Simulation summary

Ba2Sr2Zn (P4/mmm, no. 123) / HSE06 / theoretical band gap 0.00 eV
Ti3Ag2NiGaAl2 (Amm2, no. 38) / HSE12s / theoretical band gap 0.00 eV
Co6Zn3Si2Ge (Cmmm, no. 65), biaxially strained by -1% in the (001) plane / HSE12 / theoretical band gap 0.00 eV
Ga2Al2As2PSb (P2, no. 3) / r2SCAN / theoretical band gap 0.83 eV
Cu2ZnSiS4 (Pmn21) / HSE06 / theoretical band gap 2.71 eV; vs measured: band gap = 3.25 eV (orthorhombic, wurtzite-derived)
RbFe2As2 (I4/mmm, no. 139) / PBEsol+DMFT / theoretical band gap 0.00 eV; vs measured: band gap = 0 eV (a metal, no gap)
TiAu4 (I4/m, no. 87), biaxially strained by +2.4% in the (110) plane / HSE06 / theoretical band gap 0.00 eV
SrGe2Cl6 (C2/m, no. 12) / HSE06 / theoretical band gap 3.80 eV